When the ionizing electron–WO₂(NH₂) collision in the gas phase that yields the WO₂ cation, a neutral NH₂ fragment and 2 free electrons is calculated with CCSD(T)//ωB97X-D3(BJ) (remark: not checked against measurements), the thermochemical threshold energy at 0 K is 13.23 eV. We ran r²SCAN-D4//ωB97X-D3(BJ) on the gas-phase dissociative electron attachment e⁻ + GaMePh → GaMe + Ph⁻ (remark: not checked against measurements) and found that its thermochemical threshold energy at 0 K is 1.00 eV. When electron-impact cracking of ZrI₃ gas to ZrI₂⁺ + I + 2e⁻ is calculated with ωB97M-V//ωB97X-D3(BJ) (remark: not checked against measurements; includes a large, rough spin-orbit shift), the thermochemical threshold energy at 0 K is 10.67 eV. When electron-impact cracking of V(O)H gas to VO⁺ + H + 2e⁻ is calculated with CCSD(T)//ωB97X-D3(BJ) (remark: not checked against measurements; some of this molecule's thresholds have a large triples correction), the thermochemical threshold energy at 0 K is 9.79 eV.